Calculated properties

Co diffusion along the Σ13 (31-40)[0001] symmetric tilt grain boundary in hcp Ru / RPBE (remark: the same calculation in r2SCAN missed its lab check) / segregation energy from the energetically most favorable site in bulk ruthenium (negative if exothermic) -0.45 eV